Calculated properties

Crystal; System; Theory; Remark; Length of the shortest zirconium–nitrogen bond [Å]; Largest bond length d(Zr–N) [Å]; Length of the shortest zirconium–carbon bond [Å]; Largest bond length d(Zr–C) [Å]; Zr–F(surf) bond length [Å]; Height h above the top non-H atom of the adsorbate-free slab [Å]
2×1-reconstructed Si(100) slab with both atoms of every dimer singly F-terminated; Zr atom (bonded to 3 N and 5 C, and to F of the surface) of intact adsorbed ZrCp(NMe2)3, coverage 0.85 per nm²; r2SCAN+rVV10; at best metastable, as a reacted form is lower; 2.06; 2.39; 2.50; 2.58; 2.29; 2.2